Within r2SCAN+rVV10, a free-standing brookite TiO2(100) slab with 6 cation layers (3 adsorbed H2O per face per 28 Å² surface unit cell, indices based on a 9.2 × 5.4 × 5.1 Å unit cell) (remark: not checked against measurements) is found to have a mean Bader charge of H2O bound to 1 cation (at the surface) of 0.02 e.